1. Al$_{4}$CuNi$_{2}$ (#166): DFT (PBEsol) (remark: without LO-TO splitting) highest-frequency Γ mode without LO–TO splitting 355 1/cm